Simulation summary

## a-InGaZnO$_4$ model prepared by cooling at 270 K/ps, O atom (bonded to 1 In and 2 Ga at 1.83 to 2.14 Å), pristine, quenched model 5
r²SCAN with semicore states results
remark: such values missed their lab check; a learned potential made the glass
¹⁷O quadrupolar coupling constant C_Q: 6.52 MHz